Mg2B2O5 (space group P-1), N substituting for O (site 1 of 5), 10% N
functional: PBE
remark: doubtful
largest spin moment on one atom: 0.573 μB

hexagonal CdTe(101̄0) surface, thickness t = 12.1 Å
functional: PBE
electron affinity: 4.1 eV
lab value: CdTe (cubic, F-43m): electron affinity = 4.28 eV

CuAu-ordered InGaP2 (space group P-4m2), Mg substituting for In, 1 in 8
functional: WC
theoretical widest gap near the Fermi level: 0.794 eV
theoretical gap between filled and empty levels: 0.000 eV
lab value: undoped Ga0.5In0.5P (alloy, F-43m): band gap = 1.9 eV (298 K, direct, random alloy (disordered Ga/In))

tetragonal RuPdZnPb(110) surface (space group No. 99), thickness t = 11.4 Å
functional: rev-vdW-DF2
remark: doubtful: it includes the strain energy of another functional's geometry
surface energy: 0.9 J/m²

rhombohedral CoNiGe₂Si₂(112̄0) surface (space group No. 160), thickness t = 7.8 Å
functional: PBE
density of states within about 0.2 eV of the Fermi level: 0.432 states/eV per atom

Sr2NF (space group R-3m), (11-20) surface, 3.8 Å film
functional: PBE
mean distance to the nearest neighbour: 2.357 Å
distance between the film's outermost nuclei: 1.756 Å
shortest distance between two atoms: 2.341 Å

C54-TiSi₂, neutral vacancy on the Ti sublattice, 36-atom simulation cell
functional: r2SCAN
density of states within about 0.4 eV of the Fermi level: 0.382 states/eV per atom

PdNi3 (space group P4/mmm), Ag substituting for Pd, 25% Ag
functional: PBE+rVV10L
remark: doubtful: the average over energy may be far from the value at the Fermi level itself, and can even change the other way
spin polarisation near the Fermi level: -63.82 %

trigonal Mn₉AgIr₂N₃ (space group No. 164)
functional: LDA
density of states within about 0.4 eV of the Fermi level: 1.243 states/eV per atom
spin polarisation near the Fermi level: 20.17 %
largest spin moment on one atom: 2.774 μB

bromellite (BeO), (112̄0) surface, thickness t = 5.4 Å
functional: PBEsol
ionization energy: 7.4 eV

L10 NiFe (space group P4/mmm), (110) surface, 7.0 Å film
functional: EAM (force field)
surface energy: 1.9 J/m²

CsNaPdI2Br4 (space group I-4m2)
functional: LDA
remark: doubtful: the cell and its end members may not have kept one structure
energy of mixing from Cs2PdI2Br4 and Na2PdI2Br4 in the I4/mmm structure: 5.980 meV/atom

rhombohedral CdSnS₃ (space group No. 155), Bi incorporated on the Sn sublattice, sublattice concentration 1/6
functional: PBEsol
substitution energy: 1.0 eV

ZnWO4 (space group P2/c), (001) surface, 4.9 Å film
functional: optB88-vdW
remark: doubtful: it includes the strain energy of another functional's geometry
surface energy: 0.9 J/m²

monoclinic SiGeN₂O (space group No. 4)
functional: HSE06@PBE
theoretical band gap: 5.0 eV

HfVS4 (space group P2/m)
functional: PBE+D3(BJ)
magnetic moment: 0.2 μB per atom